Pd5As in C2/m, monoclinic, r²SCAN geometry, a < b < c setting / HSE06 hybrid DFT / average Fermi velocity 5.37 ×10⁵ m/s
clean W(110), reaction MoO2Cl2 → MoOCl2* + O* at a full inhibitor layer of butanethiol (bound by BuSH → C4H9* + S* + ½ H2; 2.7 per nm²), in-plane cell area 1.48 nm², pressure of the gas 10 Pa / transition-state theory on r2SCAN+rVV10 (remark: not checked against measurements; from a constrained structure, not a true saddle; the inhibitors move aside, over an unknown barrier; with estimated vibrations) / decadic logarithm of the reverse reaction rate constant, k in s⁻¹, at 400 °C 12.9 / lg of the reactive collision probability at the surface at 400 °C 0.0